Simulation summary

Q: What does HSE06 on r²SCAN geometries give for a Zn atom (bonded to 5 O; 2.72 Å from the defect) at interstitial H (charge -1; as H on metal; nearest metals Zn at 1.7 Å, Zn at 1.9 Å, Zn at 2.1 Å, Ga at 2.7 Å and Zn at 2.7 Å) in low-density non-crystalline InGaZnO₄ (mass density 5.53 g/cm³) (remark: such values missed their lab check; a learned potential made the glass; usually not the lowest form at this charge)?
A: The ⁶⁷Zn quadrupolar coupling constant C_Q is -21.2 MHz.

Q: What does DD-RSH-CAM give for an interstitial Cu atom in monoclinic As₂Se₃?
A: The nearest-neighbour distance dNN of Cu (neighbour: Se), charge +2 is 2.53 Å, the nearest-neighbour distance dNN of Cu (neighbour: Se), charge +1 is 2.44 Å and the nearest-neighbour distance dNN of Cu (neighbour: As), charge -1 is 2.38 Å.

Q: What does HSE06 hybrid DFT give for an O atom (bonded to 2 Si at 1.63 to 1.64 Å with an angle of 133°; 5.0 Å into the amorphous SiO2 from the interface at the Si face (0001) of 4H-SiC) in a stack of SiO₂/4H-SiC (polar faces, model 4) (remark: one small model of the interface)?
A: The q_IAO(O) in the ground state is -0.91 e.

Q: What does harmonic transition-state theory on rev-vdW-DF2 give for the surface reaction C₂H₅(ads) + O(ads) → CH₃CH(ads) + OH(ads) on Mo(111) (remark: this method missed its lab check on barriers)?
A: The log10 of the site-normalized forward rate constant in s⁻¹ at unit coverages, 200 °C is 2.1, the log10 of the site-normalized forward rate constant in s⁻¹ at unit coverages, 300 °C is 4.1, the log10 of the site-normalized forward rate constant in s⁻¹ at unit coverages, 400 °C is 5.4 and the lg(k_rev/s⁻¹) at 300 °C, site-normalised, unit coverages is 8.5.

Task: estimate the harmonic transition-state theory on optB88-vdW//rev-vdW-DF2 result for the reaction Ru(acac)2* → Ru(acac)* + acac* on Ru(10-11) (acac: acetylacetonate) (remark: the same calculation in rev-vdW-DF2 missed its lab check on barriers; close to its periodic image, so may depend on the cell's size; no saddle, and the path may rise further).
Answer: lg(k_rev/s⁻¹) at 300 °C, site-normalised, unit coverages -0.1

Task: estimate the LC-ωPBE-D3(BJ)/SMD//B3LYP-D4 result for the aqueous cleavage of the Si-H bond of Si(GeH3)2(OH)-H (a cluster model of SiGe) by water (3 further explicit waters, in pure water, associative path) (remark: this method missed its lab check; the change with temperature is unreliable).
Answer: decadic logarithm of the Eyring–Polanyi rate per bond in s⁻¹ at 80 °C in neat water -3.7 and decadic logarithm of the Eyring–Polanyi rate per bond in s⁻¹ at 160 °C in neat water -2.2

Q: What does PBEsol on HSE06 geometries give for a substitutional Al dopant adjacent to a substitutional S dopant in diamond cubic Si (Fd3̄m, #227) (charge 0, spin 1/2, about Cs symmetry, nucleus: S with 2 Si at 2.30 Å and 1 Al at 2.43 Å, part of the defect, 2.76 Å from the atom with the most spin) (remark: the isotropic part lacks core polarization)?
A: The isotropic ³³S hyperfine constant is 150 MHz and the ³³S anisotropic hf interaction constant b (A_parallel = a_iso + 2b) is 1.57 MHz.

Task: estimate the HSE06 hybrid DFT result for an O atom (bonded to 2 Si at 1.59 to 1.79 Å with an angle of 134°; 2.3 Å from the defect's centre; 4.1 Å into the amorphous SiO2 from the interface) at interstitial H (charge -1; 5.2 Å into the amorphous SiO2 from the interface) in a stack of monoclinic HfO2(001) on amorphous SiO2 (remark: one small model of the interface).
Answer: q_IAO(O) in the ground state -0.94 e